compound; symmetry; case; theory; remark; result
W; -; -; PBE; -; D(E) averaged from about 0.4 eV below to about 0.4 eV above EF 0.480 states/eV per atom
ordered Mg0.875Zn0.125; #187; -; PBEsol; -; "D(E) averaged from about 0.4 eV below to about 0.4 eV above EF 0.373 states/eV per atom; highest Gamma-point phonon wavenumber of the calculated cell 274.9 cm^-1; alloy formation energy referenced to the P63/mmc phases of zinc and magnesium 5.538 meV atom⁻¹"
La2PSe; #123; -; LDA; -; "D(E) averaged from about 0.4 eV below to about 0.4 eV above EF 0.373 states/eV per atom; mixing enthalpy with respect to Fm-3m LaSe and Fm-3m LaP -48.19 meV atom⁻¹"
B2 TiRu; -; -; vdW-DF; -; D(E) averaged from about 0.4 eV below to about 0.4 eV above EF 0.327 states/eV per atom
Al; -; -; LDA; -; D(E) averaged from about 0.4 eV below to about 0.4 eV above EF 0.402 states/eV per atom
Ta3Nb; Fm-3m; -; PBEsol; -; "D(E) averaged from about 0.4 eV below to about 0.4 eV above EF 1.303 states/eV per atom; Voigt–Reuss–Hill shear modulus 62.84 GPa; Young's modulus (Voigt–Reuss–Hill average) 170.9 GPa; highest Gamma-point phonon wavenumber of the calculated cell 190.5 cm^-1; alloy formation energy referenced to the Im-3m phases of niobium and tantalum -0.170 meV atom⁻¹; Poisson's ratio (Voigt–Reuss–Hill average) 0.360"
CuRh3; #221; -; PBE; doubtful; D(E) averaged from about 0.4 eV below to about 0.4 eV above EF 1.557 states/eV per atom
AuAlGa; #216; superlattice, 1/1 stacking; PBE; -; D(E) averaged from about 0.4 eV below to about 0.4 eV above EF 0.279 states/eV per atom
Nb2VB6; #166; -; MS2; -; D(E) averaged from about 0.4 eV below to about 0.4 eV above EF 0.388 states/eV per atom
CaIn2; P63/mmc; -; PBE; -; D(E) averaged from about 0.4 eV below to about 0.4 eV above EF 0.208 states/eV per atom
NbW; #129; superlattice, 4/4 stacking; PBEsol; -; D(E) averaged from about 0.4 eV below to about 0.4 eV above EF 0.647 states/eV per atom
V2MoB6; #166; -; r2SCAN; -; D(E) averaged from about 0.4 eV below to about 0.4 eV above EF 0.397 states/eV per atom